r²SCAN+rVV10 gives C20H20Cl2N2O4 (space group P-1, triclinic) a N 2p orbital occupancy per atom of 3.2, a N 2p-band center vs. VBM (occupied states) of -7.05 eV, a Cl 3p orbital occupancy per atom of 5.1 and a Cl 3p-band center vs. VBM (occupied states) of -3.77 eV. r2SCAN predicts that Ge3Os2 (space group Pbcn, orthorhombic) has an Os 5d orbital occupancy per atom of 7.2, an Os 5d-band center vs. VBM (occupied states) of -2.69 eV, a Ge 4s orbital occupancy per atom of 1.4, a Ge 4s-band center vs. VBM (occupied states) of -8.90 eV, a Ge 4p orbital occupancy per atom of 2.6 and a Ge 4p-band center vs. VBM (occupied states) of -4.11 eV. r²SCAN+rVV10 gives IrRbRhSb2 (space group I-4m2, tetragonal) a Rb 4p orbital occupancy per atom of 6.0, an occupied Rb 4p band centre relative to E_F of -12.70 eV, a Rh 4d orbital occupancy per atom of 8.4, an occupied Rh 4d band centre relative to E_F of -3.00 eV, an Ir 5d orbital occupancy per atom of 8.2 and an occupied Ir 5d band centre relative to E_F of -3.23 eV. r2SCAN predicts that Cs3H18N9Y2 (space group R-3c, rhombohedral) has a Cs 5p orbital occupancy per atom of 5.9, a Cs 5p-band center vs. VBM (occupied states) of -8.06 eV, an Y 4d orbital occupancy per atom of 1.3, an Y 4d-band center vs. VBM (occupied states) of -2.37 eV, a N 2p orbital occupancy per atom of 4.4 and a N 2p-band center vs. VBM (occupied states) of -2.76 eV. r2SCAN predicts that OZn (space group R3m, rhombohedral) has a Zn 3d orbital occupancy per atom of 9.9, a Zn 3d-band center vs. VBM (occupied states) of -4.63 eV, an O 2p orbital occupancy per atom of 5.4 and an O 2p-band center vs. VBM (occupied states) of -3.14 eV. r2SCAN gives In2La3Pd4 (space group C2/m, monoclinic) an In 5s orbital occupancy per atom of 1.2, an occupied In 5s band centre relative to E_F of -5.92 eV, an In 5p orbital occupancy per atom of 2.1 and an occupied In 5p band centre relative to E_F of -2.21 eV. r2SCAN gives Ca2N4SrW (space group Pbca, orthorhombic) a W 5d orbital occupancy per atom of 3.6, a W 5d-band center vs. VBM (occupied states) of -3.14 eV, a N 2p orbital occupancy per atom of 4.4 and a N 2p-band center vs. VBM (occupied states) of -1.71 eV. r2SCAN predicts that AgPuS3Sr (space group Cmcm, orthorhombic) has an Ag 4d orbital occupancy per atom of 9.7, an Ag 4d-band center vs. VBM (occupied states) of -4.70 eV, a Pu 6d orbital occupancy per atom of 2.1, a Pu 5f orbital occupancy per atom of 5.3, a Pu 5f-band center vs. VBM (occupied states) of -0.85 eV and a S 3p orbital occupancy per atom of 4.9. r²SCAN+rVV10 predicts that C24H16Mo3N4O9 (space group C2, monoclinic) has a N 2p orbital occupancy per atom of 3.6, a N 2p-band center vs. VBM (occupied states) of -4.37 eV, a H 1s orbital occupancy per atom of 0.7, a H 1s-band center vs. VBM (occupied states) of -5.65 eV, a Mo 4d orbital occupancy per atom of 3.4 and a Mo 4d-band center vs. VBM (occupied states) of -4.20 eV. r2SCAN gives MnNbNiPt (space group Pmmm, orthorhombic) a Nb 4d orbital occupancy per atom of 4.3, an occupied Nb 4d band centre relative to E_F of -3.16 eV, a Mn 3d orbital occupancy per atom of 5.7, an occupied Mn 3d band centre relative to E_F of -2.66 eV, a Ni 3d orbital occupancy per atom of 8.8 and an occupied Ni 3d band centre relative to E_F of -2.18 eV. r2SCAN predicts that N2SSbZr4 (space group P-6m2, hexagonal) has a Zr 4d orbital occupancy per atom of 2.8, an occupied Zr 4d band centre relative to E_F of -3.25 eV, a Sb 5s orbital occupancy per atom of 1.5, an occupied Sb 5s band centre relative to E_F of -10.05 eV, a Sb 5p orbital occupancy per atom of 3.6 and an occupied Sb 5p band centre relative to E_F of -3.39 eV. r²SCAN+rVV10 predicts that PSi3Te3Y8 (space group R-3m, rhombohedral) has an Y 4d orbital occupancy per atom of 2.0, a Si 3p orbital occupancy per atom of 3.3, an occupied Si 3p band centre relative to E_F of -1.68 eV, a P 3p orbital occupancy per atom of 4.0, an occupied P 3p band centre relative to E_F of -2.95 eV and a Te 5s orbital occupancy per atom of 1.6. r2SCAN predicts that GeLa6Pt3 (space group P21/m, monoclinic) has a Ge 4s orbital occupancy per atom of 1.4, an occupied Ge 4s band centre relative to E_F of -7.82 eV, a Ge 4p orbital occupancy per atom of 3.0 and an occupied Ge 4p band centre relative to E_F of -1.57 eV. r2SCAN gives CuMgZn4 (space group Pmma, orthorhombic) a Cu 3d orbital occupancy per atom of 9.8, an occupied Cu 3d band centre relative to E_F of -3.48 eV, a Zn 3d orbital occupancy per atom of 10 and an occupied Zn 3d band centre relative to E_F of -7.72 eV. r²SCAN+rVV10 predicts that C2H8Br2CdN4S2 (space group Pnma) has a Cd 4d orbital occupancy per atom of 10, a Cd 4d-band center vs. VBM (occupied states) of -7.28 eV, a C 2p orbital occupancy per atom of 1.9, a C 2p-band center vs. VBM (occupied states) of -6.00 eV, a N 2p orbital occupancy per atom of 4.0 and a N 2p-band center vs. VBM (occupied states) of -5.80 eV. r2SCAN predicts that BGaLa2Pt6 (space group I4mm, tetragonal) has a Ga 4s orbital occupancy per atom of 1.1, an occupied Ga 4s band centre relative to E_F of -7.74 eV, a Ga 4p orbital occupancy per atom of 2.3, an occupied Ga 4p band centre relative to E_F of -3.74 eV, a B 2p orbital occupancy per atom of 2.4 and an occupied B 2p band centre relative to E_F of -4.57 eV. r²SCAN+rVV10 gives C6H28As4N2O20Zn4 (space group P-1, triclinic) an O 2p orbital occupancy per atom of 5.1 and an O 2p-band center vs. VBM (occupied states) of -2.84 eV. r2SCAN predicts that In2Mg (space group Cmcm, orthorhombic) has an In 5s orbital occupancy per atom of 1.4, an occupied In 5s band centre relative to E_F of -4.92 eV, an In 5p orbital occupancy per atom of 2.2 and an occupied In 5p band centre relative to E_F of -3.30 eV. r2SCAN gives Nb2IrPd (space group P4/mmm) a Nb 4d orbital occupancy per atom of 4.2, an occupied Nb 4d band centre relative to E_F of -2.45 eV, an Ir 5d orbital occupancy per atom of 7.9, an occupied Ir 5d band centre relative to E_F of -3.15 eV, a Pd 4d orbital occupancy per atom of 9.1 and an occupied Pd 4d band centre relative to E_F of -3.91 eV. r2SCAN predicts that NiP4Si3 (space group I-42m, tetragonal) has a Ni 3d orbital occupancy per atom of 8.9, a Ni 3d-band center vs. VBM (occupied states) of -2.04 eV, a Si 3p orbital occupancy per atom of 2.5, a P 3p orbital occupancy per atom of 3.7 and a P 3p-band center vs. VBM (occupied states) of -4.89 eV. r²SCAN+rVV10 predicts that C11H15NO3 (space group P-1, triclinic) has a C 2p orbital occupancy per atom of 2.8, a C 2p-band center vs. VBM (occupied states) of -4.99 eV, a H 1s orbital occupancy per atom of 0.7, a H 1s-band center vs. VBM (occupied states) of -5.64 eV, an O 2p orbital occupancy per atom of 4.6 and an O 2p-band center vs. VBM (occupied states) of -4.07 eV. r²SCAN+rVV10 predicts that Ca2PbSnTe4 (space group P4/mmm, tetragonal) has a Pb 6s orbital occupancy per atom of 1.9, a Pb 6s-band center vs. VBM (occupied states) of -8.10 eV, a Pb 6p orbital occupancy per atom of 1.9, a Sn 5s orbital occupancy per atom of 1.9, a Sn 5s-band center vs. VBM (occupied states) of -6.26 eV and a Sn 5p orbital occupancy per atom of 1.9. r2SCAN gives CaCu6As2 (space group P4/mmm) a Cu 3d orbital occupancy per atom of 9.8, an occupied Cu 3d band centre relative to E_F of -3.08 eV, an As 4s orbital occupancy per atom of 1.8, an occupied As 4s band centre relative to E_F of -11.40 eV, an As 4p orbital occupancy per atom of 4.3 and an occupied As 4p band centre relative to E_F of -3.67 eV. r2SCAN gives CeNi9Si4 (space group I4/mcm) a Ce 5d orbital occupancy per atom of 2.5, an occupied Ce 5d band centre relative to E_F of -3.13 eV, a Ce 4f orbital occupancy per atom of 1.1, an occupied Ce 4f band centre relative to E_F of -0.55 eV, a Ni 3d orbital occupancy per atom of 8.9 and an occupied Ni 3d band centre relative to E_F of -2.28 eV. r2SCAN gives IrPd2Pt3 (space group C2/m, monoclinic) an Ir 5d orbital occupancy per atom of 7.8, an occupied Ir 5d band centre relative to E_F of -3.41 eV, a Pd 4d orbital occupancy per atom of 9.2, an occupied Pd 4d band centre relative to E_F of -2.80 eV, a Pt 5d orbital occupancy per atom of 8.9 and an occupied Pt 5d band centre relative to E_F of -3.56 eV. r2SCAN predicts that InLa2Si2 (space group Pbam, orthorhombic) has an In 5p orbital occupancy per atom of 1.9, an occupied In 5p band centre relative to E_F of -2.13 eV, a Si 3p orbital occupancy per atom of 2.8 and an occupied Si 3p band centre relative to E_F of -2.78 eV. r2SCAN predicts that γ2-Al8Mn5 has a Mn 3d orbital occupancy per atom of 5.8, an occupied Mn 3d band centre relative to E_F of -2.56 eV, an Al 3p orbital occupancy per atom of 2.3 and an occupied Al 3p band centre relative to E_F of -4.09 eV. r²SCAN+rVV10 predicts that C6H8ClCuN2 (space group C2/c, monoclinic) has a N 2p orbital occupancy per atom of 3.2, a N 2p-band center vs. VBM (occupied states) of -5.79 eV, a H 1s orbital occupancy per atom of 0.6, a H 1s-band center vs. VBM (occupied states) of -6.22 eV, a Cu 3d orbital occupancy per atom of 9.7 and a Cu 3d-band center vs. VBM (occupied states) of -0.95 eV. r2SCAN gives Hf5Ni2Ir (space group I4/mcm) a Hf 5d orbital occupancy per atom of 3.1, an occupied Hf 5d band centre relative to E_F of -2.29 eV, a Ni 3d orbital occupancy per atom of 8.8, an occupied Ni 3d band centre relative to E_F of -2.50 eV, an Ir 5d orbital occupancy per atom of 7.8 and an occupied Ir 5d band centre relative to E_F of -3.61 eV. r²SCAN+rVV10 gives YbBrCl2 (space group C2/m) an Yb 5d orbital occupancy per atom of 1.8, an Yb 4f orbital occupancy per atom of 13.1, an Yb 4f-band center vs. VBM (occupied states) of -1.57 eV, a Br 4p orbital occupancy per atom of 5.3, a Br 4p-band center vs. VBM (occupied states) of -1.00 eV and a Cl 3p orbital occupancy per atom of 5.4. r2SCAN gives Y2RuRhGa (space group Imm2) a Ga 4s orbital occupancy per atom of 1.2, an occupied Ga 4s band centre relative to E_F of -7.01 eV, a Ga 4p orbital occupancy per atom of 2.1 and an occupied Ga 4p band centre relative to E_F of -3.00 eV. r²SCAN+rVV10 predicts that ZnIn2Po4 (space group I-4) has a Po 6p orbital occupancy per atom of 4.4 and a Po 6p-band center vs. VBM (occupied states) of -2.32 eV.